DFT results

Ru substituting for Bi in Bi2O2Te (I4/mmm) (1 in 10) was studied in SOGGA, where its near-Fermi-level density of states (DOS, window half-width ≈ 0.4 eV) equals 0.203 states/eV per atom, its spin polarization ratio near the Fermi energy equals 12.42 %, its total spin moment per cell equals 0.993 Bohr magnetons and its maximum local spin moment equals 0.732 Bohr magnetons.

A neutral V_In center in InLa3O3 (#12) (28-atom simulation cell) was studied in BEEF-vdW (remark: doubtful), where its near-Fermi-level density of states (DOS, window half-width ≈ 0.4 eV) equals 0.330 states/eV per atom.